{"compound": "junction between In0.75Al0.25As0.3125P0.125Sb0.5625 and HgMgTe (Hg content 31.25%), strained to MgSe0.1875Te0.8125 (110)", "method": "HSE06 + spin-orbit coupling", "hole barrier from the first layer into the second [eV]": 0.642, "calculated first layer's gap [eV]": 0.211, "calculated second layer's gap [eV]": 1.59}
{"compound": "junction between β-(Al0.125Ga0.875)2O3 and β-(In0.125Ga0.875)2O3, strained to β-Ga2O3 (001)", "method": "a dielectric-dependent hybrid + spin-orbit coupling", "remark": "this method failed a lab check: barrier for holes", "hole barrier from the first layer into the second [eV]": -0.00738}